Calculated properties

an adsorbed Mn monomer on Cu(110) stretched biaxially by 3% was studied in transition-state theory on r2SCAN+rVV10 (remark: not checked against measurements; the adatom is metastable, as it's lower once it enters or rearranges the surface), where its rate per path of hopping in the easiest direction (25 °C) equals 2e+10 s⁻¹ and its rate per path of hopping in the easiest direction (100 °C) equals 5e+10 s⁻¹.
Within binary-encounter-Bethe (BEB) theory on Hartree-Fock orbitals with an ωB97M-V threshold, gaseous WCl5(NCO) (name: pentachloro(isocyanato)tungsten) (remark: not checked against measurements) is found to have a total electron-impact ionization cross section at 12 eV of 0.0982 Å² and a total electron-impact ionization cross section at 15 eV of 1.76 Å².